First-principles data

isolated slab with 5 metal-atom layers built from bulk P21/c HfO2 in the (-111) orientation, Cl substituted for O at 2 Cl per O, 1 O replaced per 44 Å² on each face
functional: r2SCAN+rVV10
remark: not checked against measurements
percent change in the distance between cation planes 1 and 2 with respect to the bulk (counting inward from each surface and averaging the two): -0.6 %
percent change in the distance between cation planes 2 and 3 with respect to the bulk (counting inward from each surface and averaging the two): 0.2 %

slab model of the orthorhombic Pbcn Hf0.5Zr0.5O2 (001) surface (free-standing, 6 cation layers), indices defined for lattice constants 5.0, 5.7, 5.2 Å, hafnium and zirconium occupying alternate planes, nothing adsorbed
functional: r2SCAN+rVV10
remark: this method missed its lab check
percent change in the distance between cation planes 1 and 2 with respect to the bulk (counting inward from each surface and averaging the two): -1.5 %
percent change in the distance between cation planes 2 and 3 with respect to the bulk (counting inward from each surface and averaging the two): 1.4 %
percent change in the distance between cation planes 3 and 4 with respect to the bulk (counting inward from each surface and averaging the two): -1.1 %

isolated slab with 8 metal-atom layers built from bulk P21/c ZrO2 in the (110) orientation, replacement of 3 O by 2 N at an areal density of 1 per 39 Å² on each face
functional: r2SCAN+rVV10
remark: not checked against measurements
percent change in the distance between cation planes 1 and 2 with respect to the bulk (counting inward from each surface and averaging the two): -3.7 %
percent change in the distance between cation planes 2 and 3 with respect to the bulk (counting inward from each surface and averaging the two): -2.5 %
percent change in the distance between cation planes 3 and 4 with respect to the bulk (counting inward from each surface and averaging the two): 2.5 %
percent change in the distance between cation planes 4 and 5 with respect to the bulk (counting inward from each surface and averaging the two): -0.6 %

a free-standing (11-20) film of 4 cation layers cut from α (corundum, R-3c) Al2O3, indexed on a 4.8 × 4.8 × 13.0 Å cell, bare
functional: r2SCAN+rVV10
remark: this method missed its lab check
percent change in the distance between cation planes 1 and 2 with respect to the bulk (counting inward from each surface and averaging the two): -0.7 %
percent change in the distance between cation planes 2 and 3 with respect to the bulk (counting inward from each surface and averaging the two): 0.6 %

freestanding (100) film of orthorhombic TiO2 (brookite, space group Pbca) with a thickness of 5 cation layers, indices in the a, b, c = 9.2, 5.4, 5.1 Å setting, adsorbate-free
functional: r2SCAN+rVV10
remark: this method missed its lab check
relative change in interlayer spacing from the bulk value for cation layers 1 and 2 (layer 1 at the face with the higher vacuum level): -0.7 %
relative change in interlayer spacing from the bulk value for cation layers 2 and 3 (layer 1 at the face with the higher vacuum level): -1.4 %
relative change in interlayer spacing from the bulk value for cation layers 3 and 4 (layer 1 at the face with the higher vacuum level): 0.0 %
relative change in interlayer spacing from the bulk value for cation layers 4 and 5 (layer 1 at the face with the higher vacuum level): -3.7 %

free-standing (100) film of 3 cation layers cut from body-centred tetragonal (P42/mnm) ZnO, indices in the a, b, c = 5.5, 5.5, 3.3 Å setting, adsorbate-free
functional: r2SCAN+rVV10
remark: this method missed its lab check
percent change in the distance between cation planes 1 and 2 with respect to the bulk (counting inward from each surface and averaging the two): -5.9 %

substrate-free cubic CeO2 film (Fm-3m fluorite phase, (111) orientation, 5 cation layers), 7 H2O(ads) per side per cell, cell area 51 Å²
functional: r2SCAN+rVV10
remark: not checked against measurements
percent change in the distance between cation planes 1 and 2 with respect to the bulk (counting inward from each surface and averaging the two): 0.2 %
percent change in the distance between cation planes 2 and 3 with respect to the bulk (counting inward from each surface and averaging the two): 0.1 %

a free-standing (0001) film of 5 cation layers cut from layered hexagonal (P63/mmc) GaN, indexed on a 3.3 × 3.3 × 4.7 Å cell, bare
functional: r2SCAN+rVV10
remark: this method missed its lab check
percent change in the distance between cation planes 1 and 2 with respect to the bulk (counting inward from each surface and averaging the two): -4.0 %
percent change in the distance between cation planes 2 and 3 with respect to the bulk (counting inward from each surface and averaging the two): 0.8 %